First-principles data

Mn2SnS4 (space group #65), point defect Br_S (5-fold site), 1-in-16 replacement
functional: mBEEF
remark: doubtful: it includes the strain energy of another functional's geometry
substitutional energy: 0.46 eV

AgIn3As2S2 (space group P-4m2), P substituting for As, 1 in 8
functional: PET-OMat-S (machine-learned potential)
substitutional energy: -0.02 eV

FeRhNi6 (space group #123), point defect Ru_Fe, 1-in-4 replacement
functional: r2SCAN
remark: doubtful: it includes the strain energy of another functional's geometry
substitutional energy: 0.91 eV

Ti2GaC (space group #160), point defect B_C, 1-in-7 replacement
functional: HSE06
substitutional energy: 1.45 eV

LaZnSbS (space group #166), point defect Hf_La, 1-in-8 replacement
functional: HSE06
remark: doubtful: it includes the strain energy of another functional's geometry
substitutional energy: 2.95 eV

TiCo4Au (space group #216), point defect Ag_Au, 1-in-4 replacement
functional: PBEsol
remark: doubtful
substitutional energy: 0.60 eV

PtIn2 (space group #225), point defect Na_In, 1-in-16 replacement
functional: vdW-DF3-opt2
remark: doubtful: it includes the strain energy of another functional's geometry
substitutional energy: 0.28 eV

γ-WO3, point defect Re_W (site 1 of 2), 1-in-8 replacement
functional: PBEsol
remark: doubtful
substitutional energy: 2.15 eV

Zn4SSe3 (space group #115), point defect Cd_Zn (next to 4 Se), 1-in-16 replacement
functional: LDA
remark: doubtful: it includes the strain energy of another functional's geometry
substitutional energy: 0.42 eV

Ru9Zn7Sb8 (space group #225), point defect Sn_Sb (4-fold site), 1-in-8 replacement
functional: r2SCAN
substitutional energy: 0.55 eV

YAuO (space group #129), point defect La_Y, 1-in-8 replacement
functional: WC
remark: doubtful: it includes the strain energy of another functional's geometry
substitutional energy: 0.45 eV

Fe2CoGaC (space group #10), point defect B_C, 1-in-6 replacement
functional: r2SCAN
substitutional energy: 0.03 eV

Hf4SeS (space group P-6m2), Zr substituting for Hf (3-fold site), 1 in 16
functional: r2SCAN+SOC
substitutional energy: -0.11 eV

TiFeIrGa (space group F-43m), Pd substituting for Ir, 1 in 8
functional: r2SCAN
remark: doubtful
substitutional energy: 0.96 eV

MgAg2GaF7 weberite, point defect O_F (next to 1 Ga), 1-in-28 replacement
functional: r2SCAN+D4
substitutional energy: 2.53 eV

Al7P2As5 (space group #44), point defect Si_As (site 3 of 3), 1-in-10 replacement
functional: PBEsol
remark: doubtful: it relaxed to a cell whose proportions differ from the given one's by over 8%
substitutional energy: 2.14 eV

ScInF4 (space group #2), point defect Ti_Sc, 1-in-6 replacement
functional: MACE-MPA-0 (machine-learned potential)
substitutional energy: 2.45 eV

K2B2ZrO6 (space group #166), point defect Sr_K, 1-in-8 replacement
functional: r2SCAN+D3(BJ)-ATM
substitutional energy: 0.13 eV

SrHfO3 (space group #63), point defect Gd_Sr (4-fold site), 1-in-8 replacement
functional: PBEsol
substitutional energy: 0.94 eV

Ta4W5Mo (space group #123), point defect Ti_Ta (site 1 of 2), 1-in-16 replacement
functional: r2SCAN+SOC
remark: doubtful: it includes the strain energy of another functional's geometry
substitutional energy: 0.48 eV

RbCu4Se3 (space group #123), point defect Zn_Cu, 1-in-16 replacement
functional: LDA
remark: doubtful: it includes the strain energy of another functional's geometry
substitutional energy: -0.67 eV

LuGe2TaO8 (space group #82), point defect S_O (site 2 of 2), 1-in-16 replacement
functional: HSE06
substitutional energy: 4.45 eV

Ta2Co (space group I4/mcm), Zr substituting for Ta, 1 in 16
functional: r2SCAN+SOC
substitutional energy: 0.37 eV

Zn2GeSiP4 (space group #82), point defect B_Si, 1-in-4 replacement
functional: MACE-MPA-0 (machine-learned potential)
substitutional energy: 1.03 eV